Simulation summary

1. tetragonal NaLiRaSnSe4 (#82), +2.4% [001] uniaxial strain: HSE06 computed smallest direct gap 2.988 eV
2. Pb2SnS3 (Immm), +0.5% biaxial strain in the (010) plane: AM05 (remark: doubtful: the gap is so narrow that the bands may be crossed or inverted) computed smallest direct gap 0.024 eV